formula; space group; case; functional; density of states within about 0.2 eV of the Fermi level [states/eV per atom]
monoclinic YCI; C2/m, no. 12; isolated sheet, 2 layers; r²SCAN+rVV10; 0.295
MoSeTe; P21/m; sheet, 1 layer; PBE+D3(BJ); 0.327